Simulation summary

Task: estimate the r2SCAN+D3(BJ) result for a sheet of monoclinic TeSe2 (#12) (4 ML).
Answer: mean distance to the nearest neighbour 2.533 Å, height between the outermost atoms 14.17 Å and mean spacing of the layers 4.131 Å

Task: estimate the r2SCAN+SOC result for a neutral missing Hf atom in a sheet of Hf2ZrTiTe8 (36 atoms/cell).
Answer: density of states within about 0.4 eV of the Fermi level 0.355 states/eV per atom

Q: What does HSE06 give for monoclinic Ti2IrSi2 (#12) (remark: doubtful: it includes the strain energy of another functional's geometry)?
A: The energy of formation is -0.9 eV/atom.

Task: estimate the GFN1-xTB (tight binding) result for monoclinic Mo3TeSSe4 (#8) (remark: doubtful: it relaxed to a cell whose proportions differ from the given one's by over 8%).
Answer: hole mass (harmonic mean over directions) 1.029 m_e, shear modulus (Hill average) 36.67 GPa, Young's modulus (Hill average) 90.20 GPa, highest zone-centre vibration of the computed cell 338.4 cm⁻¹ and Poisson's ratio (Hill average) 0.230

Task: estimate the PBEsol result for the (110) surface of Ba5AuAg4 (P4/mmm) (5.6 Å film) (remark: doubtful).
Answer: density of states within about 0.2 eV of the Fermi level 0.812 states/eV per atom

Q: What does r²SCAN give for the (100) surface of Sr3Cu2Ga7 (C2/m) (13.7 Å film) (remark: doubtful)?
A: The surface energy is 0.7 J/m2.

Task: estimate the HSE12s result for the (11-20) facet of hexagonal Hf4C2AsTe (#187) (film 6.9 angstroms in thickness) (remark: doubtful: it includes the strain energy of another functional's geometry).
Answer: surface energy 2.0 J/m2

Q: What does LDA give for the (11-20) facet of rhombohedral NaLaSe2 (#166) (film 13.0 angstroms in thickness)?
A: The ionization energy is 4.7 eV.